With GGA-PBEsol, we obtain for the band of the O-H stretch of weakly hydrogen-bonded OH bonded to Si (the higher in wavenumber of 2 such; one mode per cell) at the reacting site after the step Hf-O-H* + AlMe3 → Hf-O-AlMe2* + CH4 (earlier: HfCl4 binds at O-H and loses Cl as HCl, then H2O replaces the grafted group's Cl with OH, releasing HCl (three times)) on OH-terminated α-cristobalite SiO$_2$(101) with 4.9 single Si-OH groups per nm² (1.6 nm² cell) (remark: such values missed their lab check in r2SCAN+rVV10; the product may have lower forms) a harmonic wavenumber of 3655 cm-1.